First-principles data

A surface Al atom (bonded to 3 O, and to O of the adsorbate; 0.3 Å above the adsorbate-free surface's top heavy atom) beside intact adsorbed HCOOH on clean α-Al2O3(0001) (at a coverage of 0.73/nm²) was studied in HSE06 ΔSCF on r²SCAN+rVV10 geometries (remark: its calibration, in a metal, may not carry over; at best metastable, as a reacted form is lower), where its core-level Al 2p3/2 binding energy (from the vacuum level of the adsorbate-free surface, calibrated to one measured line) equals 78.59 eV.